{"formula": "FeCoZn", "case": "(110) film, about 10 Å thick, with Ni for the outermost Co", "xc": "DFT-PBEsol", "net magnetic moment [μB/atom]": 1.2}
{"formula": "Mo6CoAg", "sg": "Pm-3", "xc": "PBEsol+DMFT", "largest lasting moment of a d shell in the paramagnet [μB]": 0.514, "largest instantaneous moment of a d shell [μB]": 1.770}
{"formula": "Sc3Ag4Ge2", "sg": "P31m", "case": "neutral N in an interstitial position (N_{i}), 27 atoms per supercell", "xc": "DFT-PBEsol", "density of states within about 0.4 eV of the Fermi level [states/eV per atom]": 0.458}
{"formula": "HfZrSe3Te", "sg": "Pm", "case": "neutral Hf interstitial, 24-atom cell, from the pure elements", "xc": "rVV10", "remark": "doubtful", "formation energy [eV]": -0.7}
{"formula": "RhNiAuIn", "sg": "F-43m", "case": "neutral Ni-site vacancy (V_{Ni}), 32 atoms per supercell", "xc": "r2SCAN+rVV10", "density of states within about 0.4 eV of the Fermi level [states/eV per atom]": 0.580}
{"formula": "Zr3TiVAg", "sg": "I4/mmm", "xc": "WC", "remark": "doubtful: it includes the strain energy of another functional's geometry", "energy of mixing from Zr3Ti2Ag and Zr3V2Ag in the P4/mmm structure [meV/atom]": 14.88}
{"formula": "Heusler HfCo2Al", "case": "substitutional Zr impurity at the Hf site (Zr_{Hf}), 1 of 8 replaced", "xc": "DFT-PBEsol", "lattice constant a [Å]": 5.968, "mean distance from the doped site to its 8 nearest neighbours [Å]": 2.592, "change in volume per atom [%]": 0.217}
{"formula": "Sc3Zn2Ga", "sg": "P-3m1", "case": "(11-20) surface, film thickness 9.3 Å", "xc": "DFT-HSE06", "calculated band gap [eV]": 0.0}